the aqueous equilibrium [Co(H2O)6]²⁺ + C4H2O4²⁻ ⇌ [Co(C4H2O4)(H2O)5] + H2O, ligand, in any protonation state: maleate
functional: PBE0-D3(BJ)/SMD//B3LYP-D4 with 12 explicit outer waters
remark: the same calculation in ωB97M-V/SMD missed its lab check; the method's mean absolute error on like measurements is 2.2 log units
log10 of the binding constant at 25 °C: 6.3